Simulation summary

We ran LDA on Br on the Se site in tetragonal NbCs2SeCl5 [I4mm] (1 out of 4) and found that its net spin moment of the cell is 0.991 μB and its largest spin moment on one atom is 0.591 μB.